DFT results

1. W3AlO8 (P-1), point defect S(O) (site 2 of 8), 1/32 substitution: HSE06 (remark: doubtful: the cell isn't fully relaxed) density of electronic states g(E) within roughly 0.4 eV on either side of the Fermi level 0.174 states/eV per atom